DFT results

At the RPBE//rev-vdW-DF2 level, dissociation of adsorbed Al(CH<sub>3</sub>)<sub>2</sub>Cl into Al(CH<sub>3</sub>)<sub>2</sub>* and Cl* on Al-terminated RuAl(100) bearing 6.5 CH<sub>3</sub> per nm² (surface cell area 1.07 nm²) (remark: the saddle has no imaginary mode on a rigid slab; the layer rearranges into a higher form than its reference, and a lower one may exist) shows an energy of the transition state relative to the gas-phase reactant of 2.60 eV. At the r²SCAN+rVV10//rev-vdW-DF2 level, the conversion of adsorbed H<sub>2</sub>O to adsorbed OH plus adsorbed hydrogen on Rh(111) covered beforehand by 1.3 hfac per nm² (1.57 nm² cell, hfac: hexafluoroacetylacetonate) (remark: the same calculation in rev-vdW-DF2 missed its lab check on clean surfaces' barriers; any barrier to entering the layer is left out; the slab's lower magnetic state isn't used) shows an energy of the transition state relative to the gas-phase reactant of 0.13 eV. According to optB88-vdW//rev-vdW-DF2, the dissociation of adsorbed Co(CO)<sub>4</sub> into adsorbed Co(CO)<sub>3</sub> and CO on the Al/Co-terminated CoAl(110) surface bearing 3.3 C<sub>2</sub>H<sub>5</sub> per nm² (surface cell area 0.91 nm²) (remark: the same calculation in rev-vdW-DF2 missed its lab check on clean surfaces' barriers; the barrier may be too high, as the path starts above the reactants' lowest state) has an energy of the transition state relative to the gas-phase reactant of -3.25 eV. At the optB88-vdW//rev-vdW-DF2 level, MoO<sub>2</sub>F<sub>2</sub>* → MoOF<sub>2</sub>* + O* on Mo(110) precovered with 10.7 Si/nm² (surface cell area 1.12 nm²) (remark: the same calculation in rev-vdW-DF2 missed its lab check on clean surfaces' barriers; the barrier may be too high, as the path starts above the reactants' lowest state) shows an energy of the transition state relative to the gas-phase reactant of -1.14 eV. At the RPBE//rev-vdW-DF2 level, the reaction Co(iPr-amd)2* → Co(iPr-amd)* + iPr-amd* on Si-terminated CoSi2(111) precovered with 2.0 N(CH3)2 per nm² (1.49 nm² cell, iPr-amd: N,N'-diisopropylacetamidinate) (remark: a lower path may have been missed; only an estimate, as no saddle converged; may be bound too weakly, as this method favours another spin) shows an energy of the transition state relative to the gas-phase reactant of 3.39 eV. According to rev-vdW-DF2, the reaction SiH3N(CH3)2* → N(CH3)2* + SiH3* on Si-terminated C54-TiSi2(111) precovered with 4.4 CH3CH(CH3)O per nm² (1.36 nm² cell) (remark: this method missed its lab check on clean surfaces' barriers; the layer has a lower arrangement that the search missed; the surface itself rearranges; counts from the reactant's rearranged layer; the top may be too high, as its layer is in a higher form than the reactant's; the search may have missed a lower arrangement of the layer) has an energy of the transition state relative to the gas-phase reactant of 2.68 eV. At the rev-vdW-DF2 level, BH<sub>3</sub>(ads) → BH<sub>2</sub>(ads) + H(ads) on acetylacetonate-covered Ru(10-15) (1.8 ligands/nm²) (1.69 nm² cell, acac: acetylacetonate) (remark: this method missed its lab check on clean surfaces' barriers; the barrier may be too high, as the path starts above the reactants' lowest state; any barrier to entering the layer is left out) shows an energy of the transition state relative to the gas-phase reactant of -2.55 eV. According to RPBE//rev-vdW-DF2, the reaction SiH3N(CH3)2* → SiH2N(CH3)2* + H* on Si-terminated NiSi2(111) precovered with 3.5 N(CH3)2 per nm² (1.15 nm² cell) has an energy of the transition state relative to the gas-phase reactant of 1.82 eV.